Simulation summary

1. monoclinic Mo3S2SeTe3 (space group Cm, monoclinic), 2D sheet, 1 layer: r2SCAN+rVV10 cleavage energy Ecl 0.38 J/m^2
2. TaMoReSe6 (space group Cm), sheet, 1 layer: optB88-vdW cleavage energy Ecl 0.41 J/m^2
3. At (space group Cmce), sheet, 1 layer: PET-MAD-S 1.6+D3(BJ) (machine-learned potential) cleavage energy Ecl 0.27 J/m^2
4. monoclinic ordered Hf0.4Zr0.4Ti0.2Se2 (space group Cm, monoclinic), 2D sheet, 2 layers: r2SCAN+D3(BJ) cleavage energy Ecl 0.38 J/m^2